In2Ga2PSb3 (P3m1), +0.8% uniaxial strain along [0001] by r²SCAN+rVV10 => strain energy per atom 0.628 meV/atom, uniaxial stress (tension positive) 0.850 GPa
ZrNiSi2 (P4mm) by PET-OMat-S (machine-learned potential) => volume 15.2 A^3/atom